First-principles data

With PBEsol, we obtain for monoclinic MgCdVO4 (space group Cm, No. 8) (remark: doubtful: the cell and its end members may not have kept one structure) an energy of mixing from Mg2VO4 and Cd2VO4 in the C2/m structure of 7.774 meV/atom.